First-principles data

| crystal | space group | theory | bulk modulus [GPa] |
|---|---|---|---|
| tetragonal Be3NiO | P-4m2 | r²SCAN | 167 |
| orthorhombic PtCo2V | Pmmn | r²SCAN | 191 |